Simulation summary

When antipolar o-ZrO2 (Pbca) doped with 12.5 cat.% Gd and with F on 6.25% of the anion sites (stress-free, one quasi-random Zr28Gd4O60F4 cell) is calculated with r2SCAN+rVV10, the effective coordination number of Gd is 6.9, the mean bond length of Gd is 2.302 Å, the effective coordination number of Zr is 6.7, the mean bond length of Zr is 2.149 Å, the effective coordination number of O is 3.4 and the mean bond length of O is 2.156 Å.
When Pca2₁ Hf0.75Zr0.25O2 with 12.5% Gd on cation sites, compensated by vacancies on 3.12% of O sites (stress-free, one quasi-random Hf21Zr7Gd4O62 cell) is calculated with r2SCAN+rVV10, the effective coordination number of Gd is 6.8, the mean bond length of Gd is 2.319 Å, the effective coordination number of Hf is 6.5, the mean bond length of Hf is 2.125 Å, the effective coordination number of Zr is 6.5 and the mean bond length of Zr is 2.142 Å.
We ran r2SCAN+rVV10 on anatase-type TiO2 containing 1 interstitial H and 1 Ti-site Gd for every 16 formula units (lowest arrangement found, stress-free, space group Pm) (remark: not checked against measurements) and found that its effective coordination number of Gd is 5.9, its largest displacement of Gd from its ideal site is 0.01 Å, its largest displacement of O from its ideal site is 0.61 Å, its mean bond length of H is 0.971 Å, its shortest bond of H is 0.971 Å and its effective coordination number of H is 1.
We ran r2SCAN+rVV10 on polar orthorhombic (Pca21) HfO2 with Gd on 6.25% of the cation sites and compensating vacancies on 1.56% of the O sites (clamped to the polar phase's (001) plane at -2% biaxial strain, in its own lowest orientation, one quasi-random Hf30Gd2O63 cell) and found that its effective coordination number of Gd is 6.3, its mean bond length of Gd is 2.288 Å, its effective coordination number of Hf is 6.6, its mean bond length of Hf is 2.127 Å, its effective coordination number of O is 3.4 and its mean bond length of O is 2.131 Å.